First-principles data

Al at the Ru(0001)/TiN(001) coincidence interface (one solute atom per 1.01 nm², with TiN strained 3.1% and -0.2% to fit a 16:11 surface-cell match at 4.3° rotation) was studied in r²SCAN (remark: not checked against measurements; an idealized interface, with no sites tried inside the TiN), where its free-surface segregation energy from a substitutional site in bulk Ru (negative if bound) (solute on the Ru fracture surface) equals -1.07 eV.